Formula	Case	Functional	Remark	Result
bilayer of GaSe-type Ga2SeTe (Se-Ga-Ga-Te from the bottom) on SnSe2 in AbC BaaB stacking	atomic planes listed from the bottom, A/B/C for anions, layers strained to share one in-plane unit cell	optB86b-vdW	not checked against measurements; rough, as the gap is nearly or fully closed	electrostatic potential step (vacuum above minus below) 497.8 mV; interlayer shear mode of rigid layers 14.9 cm-1; interlayer breathing mode of rigid layers 24.5 cm-1
AbbA/AcB-stacked SnSSe over GaSe (S, Sn and Se planes from the bottom up)	atomic planes listed from the bottom, A/B/C for anions, layers strained to share one in-plane unit cell	HSE06-D3(BJ) on r2SCAN+rVV10 geometries	not checked against measurements	electrostatic potential step (vacuum above minus below) 318.7 mV
bilayer of WSiGeN4 (N-Si-N-W-N-Ge-N from the bottom) in AbBcBbA BaAcAaB stacking	site order: bottom to top, uppercase = anion	r2SCAN+rVV10	not checked against measurements	electrostatic potential step (vacuum above minus below) -1073.6 mV; electron transfer from the lower layer to the upper 1.76 ×10¹² cm⁻²
AP-stacked heterobilayer of GaSe-structured InS over ZrSe₂ with the AbC BaaB stacking sequence	atomic planes listed from the bottom, A/B/C for anions, layers strained to share one in-plane unit cell	HSE06-D3(BJ) on r2SCAN+rVV10 geometries	not checked against measurements	electrostatic potential step (vacuum above minus below) -54.4 mV
a bilayer of α-In2Se3-type Ga2Te3 (fourfold side down) in AbBcA BcCaB stacking	sites lettered from the bottom, anions in capitals	rev-vdW-DF2	not checked against measurements; rough, as the gap is nearly or fully closed; a layer's own planes slip at some shifts, so it may keep its form only by symmetry	electrostatic potential step (vacuum above minus below) -854.3 mV; interlayer shear mode of rigid layers 13.7 cm-1; interlayer breathing mode of rigid layers 19.4 cm-1
bilayer of GaSe-type GaInS2 (S-Ga-In-S from the bottom) on HfSe2 in AbC AccA stacking	atomic planes listed from the bottom, A/B/C for anions, layers strained to share one in-plane unit cell	optB86b-vdW	not checked against measurements	electrostatic potential step (vacuum above minus below) -336.8 mV; interlayer shear mode of rigid layers 14.4 cm-1; interlayer breathing mode of rigid layers 28.2 cm-1
a bilayer of GaSe-type Ga2SSe (S-Ga-Ga-Se from the bottom) on ZrS2 in AbC AbbA stacking	sites lettered from the bottom, anions in capitals, strained to a common lattice	optB86b-vdW	not checked against measurements	electrostatic potential step (vacuum above minus below) 293.3 mV; interlayer shear mode of rigid layers 19.2 cm-1; interlayer breathing mode of rigid layers 34.0 cm-1
bilayer of GaSe-type Ga2SSe (S-Ga-Ga-Se from the bottom) on GaSe in AbbA AccA stacking	atomic planes listed from the bottom, A/B/C for anions, layers strained to share one in-plane unit cell	HSE06-D3(BJ) on r2SCAN+rVV10 geometries	not checked against measurements	electrostatic potential step (vacuum above minus below) 236.4 mV
a parallel bilayer of CdCl2 on ZrSe2 in AbC AbC stacking	sites lettered from the bottom, anions in capitals, strained to a common lattice	rev-vdW-DF2	not checked against measurements	electrostatic potential step (vacuum above minus below) 62.6 mV; interlayer shear mode of rigid layers 16.4 cm-1; interlayer breathing mode of rigid layers 31.4 cm-1
a bilayer of HfSSe (S-Hf-Se from the bottom) on GaSe in AbbA AbC stacking	sites lettered from the bottom, anions in capitals, strained to a common lattice	HSE06-D3(BJ) on r2SCAN+rVV10 geometries	not checked against measurements	electrostatic potential step (vacuum above minus below) -116.6 mV
bilayer of PtSSe (S-Pt-Se from the bottom) in AbC AbC stacking	site order: bottom to top, uppercase = anion	rev-vdW-DF2	not checked against measurements	electrostatic potential step (vacuum above minus below) 1100.8 mV; interlayer shear mode of rigid layers 28.1 cm-1; interlayer breathing mode of rigid layers 27.0 cm-1
antiparallel bilayer of GaSe-type AlSe on HfSe2 in AbC CbbC stacking	atomic planes listed from the bottom, A/B/C for anions, layers strained to share one in-plane unit cell	optB86b-vdW	not checked against measurements	electrostatic potential step (vacuum above minus below) 143.4 mV
monolayer CdCl₂ on monolayer GaSe in antiparallel AbbA BaC stacking	atomic planes listed from the bottom, A/B/C for anions, layers strained to share one in-plane unit cell	rev-vdW-DF2	not checked against measurements	electrostatic potential step (vacuum above minus below) 26.3 mV; interlayer shear mode of rigid layers 13.9 cm-1; interlayer breathing mode of rigid layers 28.4 cm-1
bilayer of α-In2Se3-type In2Te3 (fourfold side down) in AbBcA BaAcB stacking	site order: bottom to top, uppercase = anion	r2SCAN+rVV10	not checked against measurements; rough, as the gap is nearly or fully closed; a layer's own planes slip at some shifts, so it may keep its form only by symmetry	electrostatic potential step (vacuum above minus below) -1851.5 mV; electron transfer from the lower layer to the upper -3.90 ×10¹² cm⁻²
a parallel bilayer of GaSe in AbbA BccB stacking	under a vertical pressure of 8 GPa, sites lettered from the bottom, anions in capitals	optB86b-vdW	not checked against measurements	electrostatic potential step (vacuum above minus below) -61.8 mV; interlayer shear mode of rigid layers 32.0 cm-1; interlayer breathing mode of rigid layers 56.5 cm-1; mean electrostatic potential at the upper layer's atoms minus the lower's -63.6 mV
HfS₂ under PtSSe (S-Pt-Se from the bottom), AbC CaB-stacked bilayer	atomic planes listed from the bottom, A/B/C for anions, layers strained to share one in-plane unit cell	optB86b-vdW	not checked against measurements	electrostatic potential step (vacuum above minus below) 784.4 mV